{"formula": "MgCdHg4S6", "sg": "#8", "case": "uniaxial ε_[100] = +1.6%, ε_⊥ = 0", "xc": "r²SCAN", "calculated bandgap energy [eV]": 0.72}